Simulation summary

HSE06 hybrid DFT predicts that Hf2S in P63/mmc has a computed band-gap energy of 0.0 eV.

DD-r²SCANH with spin-orbit coupling gives monoclinic sodium antimonite in No. 9 a computed band-gap energy of 3.6 eV.

HSE06 hybrid DFT predicts that rutile tellurium dioxide has a computed band-gap energy of 0.5 eV. Experiment gives TeO2 (amorphous) an optical gap of 3.79 eV (bulk glass).

HSE06 hybrid DFT gives tetragonal CdGa2SnP4 in No. 111 a computed band-gap energy of 1.2 eV.

r2SCAN meta-GGA predicts that Ta3WNi4B4 in Pmn21 has a computed band-gap energy of 0.0 eV.

HSE06 hybrid DFT predicts that Zn2Si15P2S in P-4m2 has a computed band-gap energy of 0.8 eV.

r2SCAN meta-GGA gives tetragonal Ag2BeGeTe4 in No. 82 a computed band-gap energy of 0.6 eV.

DFT (PBEsol) gives tetragonal TaRh2GaGe4 in No. 118 a computed band-gap energy of 0.0 eV.

HSE06 hybrid DFT predicts that Mg4Te3Se in P-4m2 has a computed band-gap energy of 3.1 eV.

r²SCAN+rVV10 gives trigonal Sn3As2Te in No. 164 a computed band-gap energy of 0.0 eV.

DD-r²SCANH with spin-orbit coupling gives orthorhombic MgTiSb2O8 in No. 65 a computed band-gap energy of 4.4 eV.

HSEsol gives RbCuMg3Te4 in C2/m a computed band-gap energy of 2.7 eV.

HSE06 hybrid DFT predicts that orthorhombic LiCuS2 in No. 58 has a computed band-gap energy of 1.1 eV.

HSE06 hybrid DFT predicts that CsPrMgCd2S5 in P3m1 (remark: 4f levels left out) has a computed band-gap energy of 3.0 eV.

HSE06 hybrid DFT gives BeGaBO4 in R3 a computed band-gap energy of 6.5 eV.

r2SCAN meta-GGA gives monoclinic Lu3O4F in No. 5 a computed band-gap energy of 4.1 eV.